{"formula": "Fe lattice-matched in-plane to an Ru(0001) substrate", "case": "2 atomic layers thick", "xc": "r²SCAN+rVV10", "work function [eV]": 4.55, "shortest distance from the first layer to substrate Ru [Å]": 2.58, "Bader charge per atom of the first layer [e]": 0.20, "magnitude of the top layer's Hirshfeld spin moment per atom [μB]": 3.02, "top layer's d-band centre relative to the Fermi level [eV]": -1.36}
{"formula": "a (001) superlattice of rock-salt MgO and BeO", "case": "1 and 1 cation planes in turn, stress-free, space group P21", "xc": "r²SCAN+rVV10", "remark": "not checked against measurements; the rock-salt cell is probably only metastable", "share of O in the valence band edge": 0.94, "share of O in the conduction band edge": 0.50, "share of Be in the conduction band edge": 0.34, "share of Mg in the conduction band edge": 0.16}
{"formula": "interstitial H near the interface of pseudomorphic Si0.5Ge0.5 on Si(001)", "case": "6.8 Å into the Si from interface 1, bonded to 2 Si at charge +1, bonded to 1 Si at charge -1", "xc": "HSE06 hybrid DFT", "remark": "one site in one model; this method missed its lab check", "effective correlation energy U (charge 0) [eV]": -0.29}
{"formula": "polar orthorhombic (Pca21) Hf0.5Zr0.5O2 with Sr on 3.12% of the cation sites and compensating vacancies on 1.56% of the O sites", "case": "(001) film at -3% biaxial strain, one quasi-random Zr16Hf15SrO63 cell, single domain, axis 1 the long one and 3 along the polarization as counted from fluorite", "xc": "r²SCAN+rVV10", "remark": "not checked against measurements", "elastic constant C44 [GPa]": 95, "elastic constant C55 [GPa]": 101, "elastic constant C66 [GPa]": 143}
{"formula": "single W atom on freestanding 1H-MoTe2 monolayer with one Te vacancy in the top Te layer", "case": "at its adsorption site for approach from above, sheet supercell of 62 atoms", "xc": "r²SCAN+rVV10", "highest filled level relative to the vacuum (on the atom's side) [eV]": -4.78, "lowest empty level relative to the vacuum (on the atom's side) [eV]": -4.20}
{"formula": "amorphous HfO2 with 6.7×10¹⁴ OH/cm²", "case": "(benzene)(1,3-cyclohexadiene)ruthenium adsorbed, simulation cell cross-section 1.19 nm²", "xc": "r²SCAN+rVV10", "remark": "one patch of a glass that a learned potential made", "change in the cell's dipole moment on adsorption (positive if its positive end points outward) [e Å]": 0.05, "zero-point correction to the adsorption energy [eV]": 0.02, "harmonic entropy of adsorption (250 °C, 1 bar) [J/(mol K)]": -187}
{"formula": "Au-Al compound AuAl", "sg": "P21/m, no. 11", "case": "complex of one Al atom on an Au site and one Au vacancy, lattice parameter β = 92 deg", "xc": "RPBE + transition-state theory with r²SCAN vibrations", "remark": "the same calculation in r2SCAN missed its lab check on diffusion in compounds; a lower path may exist; the path runs obliquely to this direction", "log10 of the defect's own diffusion coefficient in cm²/s at 300 °C (across (100))": -11.3}
{"formula": "amorphous InGaZnO4 (cooled at 3 K/ps)", "case": "O atom (bonded to 2 In and 1 Ga; 3.12 Å from the defect) at an O vacancy holding one H (charge -1; as H on metal; the missing O was bonded to 1 Ga and 2 Zn; nearest metals Ga at 1.8 Å, Zn at 2.0 Å, Zn at 2.7 Å, Ga at 3.0 Å and Ga at 3.3 Å)", "xc": "r2SCAN meta-GGA", "remark": "not checked against measurements; a learned potential made the glass; metals trap two of the electrons, and in HSE06 such forms are almost never as stable as charge +1; includes a lasting rearrangement of the glass; without the cell's charged background, about 0.2 eV higher per unit of positive charge; with the core hole its sign may differ", "initial-state O 1s binding-energy shift (relative to its element's mean in the defect-free film) [eV]": -0.41, "initial-state O 1s binding-energy shift (relative to the same atom without the defect) [eV]": 0.08}
{"formula": "GaAs", "sg": "P63mc", "case": "extrinsic stacking fault on (0001)", "xc": "LDA on r²SCAN geometries", "step in an electron's potential energy across the fault (going towards the cation face) [eV]": 0.008}
{"formula": "reaction chain-C6* → CCCC* + C2* on Si-terminated tetragonal WSi2(112)", "case": "chain-C6: a chain of bare carbon atoms", "xc": "r²SCAN+rVV10//rev-vdW-DF2", "remark": "not checked against measurements", "reaction energy (each species adsorbed separately) [eV]": 1.31}
{"formula": "gas-phase dissociative electron attachment e⁻ + GeH2Et → GeHEt⁻ + H", "xc": "PBE0-D3(BJ)//ωB97X-D3(BJ)", "remark": "not checked against measurements", "thermochemical threshold energy at 0 K [eV]": 1.51}
{"formula": "single Ag adatom on freestanding graphene with one C vacancy, lattice expanded 4% in both in-plane directions", "case": "where the adatom comes to rest", "xc": "r²SCAN+rVV10", "remark": "the spin state depends on the k-mesh", "Hirshfeld moment of Ag [μB]": 0.17, "net spin moment [μB]": 1}
{"formula": "gas-phase ion-pair formation e⁻ + Te(OMe)2 → Te(OMe)⁻ + OCH3⁺ (rearranged) + e⁻", "xc": "r²SCAN-D4//ωB97X-D3(BJ)", "remark": "not checked against measurements", "thermochemical threshold energy at 0 K [eV]": 7.80}
{"formula": "amorphous In-Ga oxide (In:Ga = 2:1)", "case": "O atom (neighbours Ga at 1.84 Å (which has 4 O), In at 2.13 Å (5 O), In at 2.23 Å (5 O); 2.42 Å from the defect) at interstitial H (charge -1; as H on metal; nearest metals In at 1.9 Å, In at 2.0 Å, In at 2.4 Å, Ga at 2.7 Å and Ga at 3.2 Å)", "xc": "r²SCAN ΔSCF", "remark": "not checked against measurements; a learned potential made the glass; usually not the lowest form at this charge; without the cell's charged background, about 0.2 eV higher per unit of positive charge", "core-level O 1s binding-energy shift (relative to its element's mean in the defect-free film) [eV]": -0.88}
{"formula": "gas-phase protolysis CoCp2 + CH3OH → Co(CH3O)Cp + CpH", "xc": "ωB97X-D3(BJ)", "reaction entropy at 298 K and 1 bar [J/(mol K)]": 53.2, "zero-point contribution to the reaction enthalpy [kJ/mol]": -2.4}
{"formula": "TiO2 (anatase)", "case": "pseudomorphic (100) layer, biaxial strain ε∥ = -3%, Imma", "xc": "r²SCAN+rVV10", "remark": "not checked against measurements; its symmetry isn't settled", "share of O in the valence band edge": 0.97, "share of Ti in the conduction band edge": 0.98}
{"formula": "the first intermediate in the aqueous cleavage of the Si-O bond of Si(OSiH3)F2-OSiH3 (a cluster model of SiO2) by water (helped by H2SO4)", "case": "3 further explicit waters, etchant at 1 mol/L, its parts already together, associative path; at this point: adduct", "xc": "ωB97M-V/SMD//B3LYP-D4", "Si-O Wiberg bond order (bond to the leaving group)": 0.67, "intrinsic atomic orbital charge on the central Si [e]": 1.98, "intrinsic atomic orbital charge on the leaving O [e]": -1.00}
{"formula": "near-interface oxygen vacancy in a-SiO2/a-InGaZnO4", "case": "0.8 Å into the amorphous InGaZnO4 from interface 1, total charge +2, reaction: among the atoms of H in the O vacancy + H on a nearby anion, a step that breaks In-O, Zn-O, Zn-O, O-H and Si-H and forms Ga-O, In-O, Zn-O, O-H and Si-H", "xc": "r2SCAN meta-GGA", "remark": "one path at one site in one model; a more direct path may be much lower; more than one step, with one saddle converged; not checked against measurements", "reverse barrier [eV]": 0.85}
{"formula": "YCoGe2", "sg": "Cmcm", "case": "r2SCAN structure, axes c < a < b", "xc": "HSE06 + Boltzmann transport with a constant mean free path", "remark": "the same calculation in r2SCAN missed its lab check; so anisotropic that a polycrystal's value can lie far from the mean", "ordinary weak-field Hall coefficient at 295 K (negative if electron-like) (field along a) [×10⁻¹⁰ m³/C]": 1.93, "ordinary weak-field Hall coefficient at 295 K (negative if electron-like) (field along b) [×10⁻¹⁰ m³/C]": 0.621, "ordinary weak-field Hall coefficient at 295 K (negative if electron-like) (field along c) [×10⁻¹⁰ m³/C]": 0.525, "ordinary weak-field Hall coefficient at 295 K (negative if electron-like) (averaged over directions) [×10⁻¹⁰ m³/C]": 1.03}
{"formula": "pristine Mo(110)", "case": "reaction MoOF4 → MoF4* + O*, simulation cell cross-section 1.12 nm²", "xc": "RPBE//r²SCAN+rVV10", "remark": "r2SCAN+rVV10 missed its lab check on barriers; a higher saddle may lie on the way; a lower path may exist", "transition-state energy (relative to the separated reactants) [eV]": -1.87, "largest barrier from a minimum on the path itself [eV]": 0.00}
{"formula": "single Pb adatom on suspended graphene with a 555-777 divacancy (3 pentagons, 3 heptagons)", "case": "adsorption minimum, periodically repeated 70-atom sheet", "xc": "r²SCAN+rVV10", "work function (on the atom's side) [eV]": 3.61}
{"formula": "clean GaN(0001)-2×2 with Ga adatoms", "case": "band of the Ga-H stretch of GaH bonded to three N (one mode per cell) at the reacting site after the step H2(g) → H* + H* (at an adatom and the nearest rest atom (bare Ga and bare Ga)), 1.0 nm² cell", "xc": "r²SCAN+rVV10", "remark": "not checked against measurements; the product may have lower forms", "infrared intensity (per cell, field normal to the surface) [km/mol]": 15}
{"formula": "gas-phase oxidative-addition pathway from Ru(CO)3 + N2H4 to Ru(NH2)2(CO)3", "xc": "transition-state theory with Eckart tunneling on CCSD(T)//ωB97X-D3(BJ)", "remark": "the same calculation in ωB97M-V missed its lab check on rates; spin-contaminated; a lower saddle may exist; may be far slower at low pressure; its basis overbinds saddles with such heavy atoms, so the barrier is probably too low", "log10 of the rate constant in cm³ molecule⁻¹ s⁻¹ (100 °C, high-pressure limit)": -11.6, "log10 of the rate constant in cm³ molecule⁻¹ s⁻¹ (200 °C, high-pressure limit)": -12.3, "log10 of the rate constant in cm³ molecule⁻¹ s⁻¹ (300 °C, high-pressure limit)": -12.7, "log10 of the rate constant in cm³ molecule⁻¹ s⁻¹ (400 °C, high-pressure limit)": -12.9}
{"formula": "the transition state of the gas-phase ligand exchange SnCl4 + SiH2I2 → SnCl3I + SiH2ClI", "case": "singlet path", "xc": "ωB97X-D3(BJ)", "Si-Cl distance (forming bond) [Å]": 2.29, "Si-Cl Mayer bond order (forming bond)": 0.72}
{"formula": "aqueous conversion of [Ni(NH3)3(OH)(H2O)2]⁺ (octahedral, triplet) to [Ni(NH3)3(OH)(H2O)]⁺ (square pyramidal, triplet)", "case": "water gained or lost referenced to the liquid", "xc": "ωB97M-V/SMD//B3LYP-D4 with no outer waters", "remark": "not checked against measurements", "standard Gibbs energy change at 25 °C [kJ/mol]": 0.3}
{"formula": "amorphous In-Zn-O with In:Zn = 1:2", "case": "Zn atom (bonded to 5 O; 3.29 Å from the defect) at interstitial H (charge -1; as H on metal; nearest metals Zn at 1.6 Å, In at 2.0 Å, Zn at 2.3 Å, Zn at 2.8 Å and In at 3.3 Å)", "xc": "HSE06 on r²SCAN geometries", "remark": "such values missed their lab check; a learned potential made the glass; usually not the lowest form at this charge", "quadrupole coupling C_Q of ⁶⁷Zn [MHz]": 12.5}
{"formula": "amorphous SiO2 with 4.1 OH per nm²", "case": "etch step (*O)2SiF2 + FNO(g) → (*O)SiF3 + *ONO (FNO breaking the Si-O back bond; once the site has reacted with 1 HF), at the Si that starts bonded to F at 1.57, F at 1.58, O at 1.60 and O at 1.61 Å, whose 1.61 Å bond breaks, 1.45 nm² cell", "xc": "r²SCAN+rVV10", "remark": "one patch of a glass that a learned potential made; one site of one small amorphous model; the surface is metastable, as it has a lower form", "zero-point correction to the activation barrier (from the adsorbed state) [eV]": 0.01, "zero-point correction to the transition-state energy (relative to the separated reactants) [eV]": 0.04, "zero-point correction to the adsorption energy before reaction [eV]": 0.02, "zero-point correction to the reaction energy (from the separated reactants to the product) [eV]": 0.03}
{"formula": "amorphous 4:2:3 indium-gallium-zinc oxide", "case": "In atom (bonded to 5 O at 2.05 to 2.25 Å) (the higher in coupling of 2 such), melt-quench model no. 6, without defects", "xc": "LAK on r²SCAN geometries", "remark": "such values missed their lab check, which had only other elements; a learned potential made the glass", "quadrupole coupling C_Q of ¹¹⁵In [MHz]": 204}
{"formula": "bulk copper", "sg": "Fm-3m", "case": "etch reaction Cu(s) + 2 HCl(g) + 2 N2H4(g) → CuCl2(N2H4)2(g) + H2(g)", "xc": "r²SCAN+rVV10", "overall reaction energy per atom removed [eV]": -1.20}
{"formula": "wurtzite GaN with Gd on 16.7% of the cation sites", "case": "(0001) film at -3% biaxial strain, one quasi-random Ga40Gd8N48 cell, single domain", "xc": "DFT (PBEsol)", "remark": "not checked against measurements", "piezoelectric constant e33 [C/m²]": 0.51, "piezoelectric constant e31 [C/m²]": -0.67, "piezoelectric constant e15 [C/m²]": -0.54, "piezoelectric constant e31,f of a clamped film [C/m²]": -0.86}
{"formula": "an isolated pair of neutral Sc and Sn atoms", "case": "lowest electronic state found, relative to the separate atoms", "xc": "scalar-relativistic MP2", "remark": "not checked against measurements", "interaction energy (1.3 Å apart) [eV]": 49.97, "interaction energy (1.4 Å apart) [eV]": 33.20, "interaction energy (1.5 Å apart) [eV]": 21.85, "interaction energy (1.6 Å apart) [eV]": 14.22, "interaction energy (1.8 Å apart) [eV]": 5.559, "interaction energy (2 Å apart) [eV]": 1.575}
{"formula": "formation of adsorbed 1,5-cyclooctadiene and O* from cyclo[CH(O)CH2CH2CHCHCH2CH2CH]* on Ru(0001)", "case": "cod: 1,5-cyclooctadiene", "xc": "non-spin-polarized r²SCAN+rVV10//rev-vdW-DF2 in VASP", "remark": "the same calculation in rev-vdW-DF2 missed its lab check; these minima needn't be the lowest", "forward barrier from the local minimum just before the transition state [eV]": 0.440, "reverse barrier from the local minimum just after the transition state [eV]": 1.567}